Simulation summary

r2SCAN-D4//ωB97X-D3(BJ) run on gaseous TiCl(NH3)⁺, triplet, cation of: amminechlorotitanium (remark: the singlet is spin-contaminated, so the true gap is probably about twice this) finished: singlet energy relative to the triplet (without ZPE) = 0.45 eV
ωB97M-V//r2SCAN+rVV10 run on OH-terminated a-Al2O3, 7.2 OH/nm², etch step *Al + *OH + HF(g) + H2O(g) → *Al-F + H2O(g) + H2O(g) (HF turning OH into H2O, with H2O as the proton's relay), 1.11 nm² surface cell (remark: not checked against measurements; a better way to the gas may need less; one patch of a glass that a learned potential made; the surface is metastable, as it has a lower form) finished: E_des of both gaseous products = 0.95 eV
harmonic transition-state theory on rev-vdW-DF2 run on dissociation of adsorbed Al(C2H5)3 into adsorbed Al(C2H5)2 and C2H5 on Al-terminated θ-CuAl2(001) with 2.2 preadsorbed acetylacetonate ligands per nm², 1.83 nm² cell, acac: acetylacetonate (remark: this method missed its lab check on clean surfaces' barriers; the surface itself rearranges; the layer rearranges into a higher form than its reference, and a lower one may exist; the layer has a lower arrangement that the search missed; only an estimate, as no saddle converged; may be too fast, as any rise to the separated fragments isn't counted) finished: log10 k_fwd (s⁻¹) at 200 °C = 5.3, log10 k_fwd (s⁻¹) at 300 °C = 6.3, log10 k_fwd (s⁻¹) at 400 °C = 7.1
optB88-vdW//rev-vdW-DF2 run on cleavage of H from the cyclic adsorbate cyclo[C(C(C)(CH2))CH(O)CHC(C)CHCH]*, leaving cyclo[C(C(C)(CH2))CH(O)CC(C)CHCH]* and H*, on Ru(0001) (remark: the same calculation in rev-vdW-DF2 missed its lab check) finished: forward activation barrier from the adsorbed reactant = 1.48 eV
r2SCAN+rVV10//rev-vdW-DF2 run on reaction Ir(MeCp)(cod)* → Ir(cyclo[C(CH2)CHCHCHCH])(cod)* + H* on Ir(111), cod: 1,5-cyclooctadiene (remark: the same calculation in rev-vdW-DF2 missed its lab check) finished: forward activation barrier from the adsorbed reactant = 0.57 eV, apparent activation energy relative to the gas-phase reactant = -1.07 eV
optB88-vdW//rev-vdW-DF2 run on Co(acac)2 adsorbed on Co/Si-terminated CoSi2(110), acac: acetylacetonate (remark: the same calculation in rev-vdW-DF2 missed its lab check) finished: adsorption energy ΔE_ads (exothermic negative) = -3.13 eV, formation energy relative to Co(s), CH4(g), H2O(g) and H2(g) = 7.83 eV
HSEsol run on monoclinic ZrO2, F replacing O neighboring N replacing O, most stable configuration of each charge state (remark: not checked against measurements) finished: relaxation volume in charge state -1 with the Fermi level at the valence band maximum = 6.3 Å3, ΔV_rel (q = -1, E_F = E_C) = 5.2 Å3
ωB97M-V//ωB97X-D3(BJ) run on gas-phase dissociative electron attachment e⁻ + GaH2(OMe) → GaH2⁻ + OCH3 (remark: not checked against measurements) finished: thermodynamic threshold (T = 0 K) = 2.76 eV
BEEF-vdW on rev-vdW-DF2 geometries run on (111) face of bare copper, ordered monolayer of the carboxylic acid C9H18O2 (R-COOH → RCOO* + ½ H2, R = octyl), 5.21 molecules/nm², 2 per cell (remark: not checked against measurements) finished: grafting energy per molecule from the vapour onto the ungrafted surface (favourable when negative) = -0.83 eV, Φ_bare = 4.99 eV
HISS run on monoclinic HfO2 (P2_1/c), Ta at an interstitial site, net magnetization 0 μB (q = +3), 1 μB (q = +2) (remark: the spin is unsure) finished: ΔQ (+3/+2) = 2.78 amu^½ Å, largest shift in atomic position between the relaxed +3 and +2 charge states = 0.17 angstrom
harmonic transition-state theory on optB88-vdW//rev-vdW-DF2 run on dissociation of Ru(CH3C(O)CC(CH3)O)* into Ru* and CH3C(O)CC(CH3)O* on Al-terminated RuAl(100) (remark: the same calculation in rev-vdW-DF2 missed its lab check on barriers) finished: log10 k_fwd (s⁻¹) at 200 °C = 5.3, log10 k_fwd (s⁻¹) at 300 °C = 6.6, log10 k_fwd (s⁻¹) at 400 °C = 7.6, log10 of the reverse rate coefficient in s⁻¹ per surface site at 300 °C, for unit coverages of the reacting species = 3.0
r2SCAN+rVV10 run on H:Si(001)-2×1, band of the Ge-H stretch of GeH bonded to Ge and two Si (2 modes per cell) at the reacting site after the step H* + H* → H2(g) (with one atom from each of two neighbouring top atoms that aren't dimerised (GeH-H and GeH-H); each site atom also has an outer H), cell area 2.4 nm² (remark: the product may have lower forms) finished: ν̃_harm of the band's lowest-wavenumber component = 2071 cm^-1, harmonic wavenumber of the highest mode in the band = 2077 cm^-1, ω_harm for an E-field along the surface normal = 2077 cm^-1, ω_harm (E ∥ surface) = 2071 cm^-1
r2SCAN-D4//ωB97X-D3(BJ) run on the gas-phase ligand exchange Ni(CH2CHCH2)Cp + Si2H6 → NiHCp + CH2CHCH2SiH2SiH3 (remark: not checked against measurements; the saddle lies below the separated products) finished: transition-state enthalpy relative to the separated reactants at 298 K for the triplet pathway = 107.8 kJ mol⁻¹
r2SCAN meta-GGA run on β-Si3N4, O_{i} diffusion, path: the lowest for long-range travel along one line, charge -2 (remark: a rival form or path lies close; it may have changed its form; not checked against measurements) finished: migration barrier E_m (ε_biaxial = +2%, (001) plane) = 0.957 eV
r2SCAN meta-GGA run on a-InGaZnO4 at a low density of 5.24 g/cm³, O atom (bonded to 1 In and 2 Ga; 3.45 Å from the defect) at an O vacancy holding one H (charge +1; as H on metal; the missing O was bonded to 2 Ga and 1 Zn; nearest metals Ga at 1.8 Å, Ga at 2.1 Å, Zn at 2.7 Å, In at 3.6 Å and In at 3.9 Å) (remark: not checked against measurements; a learned potential made the glass; without the cell's charged background, about 0.2 eV higher per unit of positive charge; with the core hole its sign may differ) finished: initial-state chemical shift of the O 1s binding energy from its mean in the defect-free film = 0.16 eV, O 1s binding energy shift in the initial-state approximation, relative to the same atom without the defect = 0.08 eV
HSE06 on r2SCAN geometries run on Ga-Zn-O in the amorphous phase (Ga:Zn at. ratio 5:1), Ga atom (bonded to 4 O; to 5 O without the defect; 2.30 Å from the defect) at an O vacancy (charge 0; the missing O was bonded to 3 Ga; nearest metals Ga at 1.6 Å, Ga at 1.6 Å, Ga at 2.3 Å, Ga at 3.3 Å and Ga at 3.7 Å) (remark: such values missed their lab check; a learned potential made the glass) finished: quadrupole interaction constant C_Q of the ⁷¹Ga nucleus = 26.0 MHz
PBEsol on r2SCAN geometries run on C (Fd-3m), lithium interstitial at a coherent twin boundary (CTB) lying on (111), defect charge of +1 (remark: not checked against measurements) finished: segregation energy at the lowest-energy site in the fault (negative = bound) = -0.944 eV
r2SCAN+rVV10 run on AlMe2Cl adsorbed on α-cristobalite SiO2(101) with 4.9 NH2 per nm², molecularly adsorbed at 0.61 per nm² (remark: the surface is metastable, as it has a lower form) finished: shortest adsorbate–surface Al–N distance = 2.00 angstrom, min. d(H···Cl), H-bond with surface N-H as the donor = 2.56 angstrom, largest change in Al-Cl bond length on adsorption = 0.085 angstrom, largest change in Al-C bond length on adsorption = 0.036 angstrom
ωB97M-V//r2SCAN+rVV10 run on Si(001)-(2×1)-H surface, reaction Ge2H6(g) + H* → GeH3* + GeH4(g) (exchange with a surface group; the molecule's Ge atom gives one of its own H atoms to the leaving group, and takes the surface's) at a surface Ge atom next to Ge, 2.36 nm² surface cell (remark: not checked against measurements) finished: forward reaction barrier from the adsorbed state = 1.82 eV, E_TS relative to separated reactants = 1.32 eV, reverse activation barrier measured from the adsorbed final state = 1.90 eV, overall energy barrier including desorption (largest rise from any state to a later one) = 1.82 eV
r2SCAN meta-GGA run on Ag solute at the Σ9(221)[1-10] STGB in bcc Mo, one Mo atom replaced by solute per 0.89 nm² of GB, 2.3 Å from the boundary plane (remark: this method missed its lab check) finished: energy of the segregated solute minus that of the solute on a substitutional site in bulk Mo = -0.86 eV
PBE0-D3(BJ) run on gas-phase reaction NbCl5(NH3) → NbCl5 + NH3 finished: interatomic distance from niobium to the nitrogen atom of the leaving ligand in the reactant = 2.339 angstrom, total Mayer-Wiberg bond order to the leaving ligand = 0.36, relaxed force constant of the cleaved bond, before cleavage = 109 N/m, QTAIM charge of the leaving ligand in the reactant = 0.13 e, D_e (frozen fragment geometries) = 144 kJ mol⁻¹
CCSD(T)//ωB97X-D3(BJ) run on gaseous IrO2I2, name: diiododioxoiridium (remark: not checked against measurements; a large triples correction) finished: ionization energy without geometry relaxation = 8.60 eV
PBE0-D3(BJ)//ωB97X-D3(BJ) run on gaseous SiOI, name: iodooxosilicon finished: adiabatic IP = 8.81 eV
r2SCAN+rVV10 run on Hf0.75Zr0.25O2:Sr (3.12 cat%) in the monoclinic P21/c phase with compensating V_O on 1.56% of sites, 0 GPa, Hf23Zr8SrO63 quasirandom supercell, single configuration (remark: not checked against measurements) finished: shortest lattice parameter of the pseudocubic cell = 5.110 angstrom, length of the middle pseudocubic axis = 5.209 angstrom, largest pseudocubic lattice parameter = 5.280 angstrom
a mean-field microkinetic model on rev-vdW-DF2 (worse than guessing on published processes) run on thermal ALD of Al3Ti on Al-terminated Al3Ti(110) from Ti(CH3CH(CH3)O)4, then Al(CH3)2Cl, then H2, doses: 10 Pa for 2 s then 100 Pa for 10 s then 100 Pa for 10 s, with 5 s purges (remark: this model missed its lab check; the model has no sink for the precursor's carbon, so any that stays limits growth; saturation is unsure, as dense layers rebuild the surface; no growth of Al3Ti, with solid TiC favoured; that may be false, as this functional puts deposition too far uphill; not yet steady) finished: net Al growth per cycle at 100 °C = 0.00 atoms/nm², net Ti growth per cycle at 100 °C = 0.023 atoms/nm²
r2SCAN-D4/SMD//B3LYP-D4 run on the aqueous cleavage of the Si-C bond of SiF3-CH3 (a cluster model of a low-k organosilicate) by HF2⁻, 1 further explicit water, etchant at 1 mol/L, associative path (remark: this method missed its lab check; B3LYP-D4 and ωB97M-V disagree, so the saddle may be misplaced; with so few waters the separated reactants lie too high, so the etchant seems too reactive) finished: largest free energy barrier at 25 °C measured from the reactants or any preceding minimum = 107.5 kJ mol⁻¹, log10 of the pseudo-first-order Eyring rate constant per bond in s⁻¹ at 25 °C and 1 mol/L etchant = -6.0
optB88-vdW//rev-vdW-DF2 run on breakup of surface-bound SiBr3I into surface-bound SiBr3 and I fragments on (021)-oriented, Si-terminated C49 TiSi2 (crystal axes chosen so that a < c < b) (remark: the same calculation in rev-vdW-DF2 missed its lab check) finished: forward activation barrier from the adsorbed reactant = 0.01 eV, apparent activation energy relative to the gas-phase reactant = -0.69 eV
r2SCAN ΔSCF run on bixbyite In2O3, Au replacing In, charge +2, on the In site with 6 O at 2.18 Å, atom: O with 1 Au at 2.03 Å and 3 In at 2.23 to 2.29 Å, 2.0 Å from the defect (remark: such values missed their lab check) finished: O 1s XPS chemical shift relative to the defect-free host = 1.33 eV, initial-state O 1s binding-energy shift with respect to the pristine crystal = 1.78 eV, screening contribution to the O 1s binding-energy shift with respect to the pristine crystal = -0.45 eV
ωB97X-D3(BJ) run on gas-phase ligand exchange Al(CH3CH(CH3)O)(CH3)2 + SiH2Cl2 → Al(CH3)2Cl + SiH2ClOCH(CH3)2 finished: internuclear separation of the reacting Al–O bond in the first reactant = 1.70 angstrom, Mayer bond order (MBO) of the reactive Al–O bond in the first reactant = 1.14, Al Hirshfeld charge (first reactant) = 0.61 e, R_Si–Cl (reacting bond in reactant 2) = 2.04 angstrom, MBO(Si–Cl) for the reacting bond in the second reactant = 1.18, silicon partial charge in reactant 2 (Hirshfeld scheme) = 0.35 e
DD-RSH-CAM run on rutile SnO2 (P42/mnm), Si on O's site (remark: this charge state isn't settled) finished: shortest Si–O bond length, q = +6 = 1.62 angstrom, Si off-site displacement, q = +6 = 2.77 angstrom, shortest Si–O bond length, q = +4 = 1.62 angstrom, Si off-site displacement, q = +4 = 2.99 angstrom, shortest Si–O bond length, q = +3 = 1.62 angstrom, Si off-site displacement, q = +3 = 3.02 angstrom
r2SCAN ΔSCF on HSE06 geometries run on amorphous SiO2 on (001) β-Ga2O3, Ga atom (bonded to 5 O at 1.82 to 1.99 Å; 2.0 Å into the β-Ga2O3 from the interface) in a stack (remark: atoms' shifts narrowly missed their lab check; one small model of the interface) finished: Ga 2p photoemission peak shift on the binding-energy scale, measured from the mean position inside the β-Ga2O3 = 0.73 eV
r2SCAN-D4//ωB97X-D3(BJ) run on gas-phase DEA channel HfF2(OH)2 + e⁻ → HfF2(OH)⁻ + OH (remark: not checked against measurements) finished: thermodynamic threshold (T = 0 K) = 4.83 eV